DFT results

| formula | system | theory | EA [eV] |
|---|---|---|---|
| CdI2 (cadmium diiodide) | nanosheet, in-plane ε_xx = ε_yy = +2% | vdW-DF2 | 4.58 |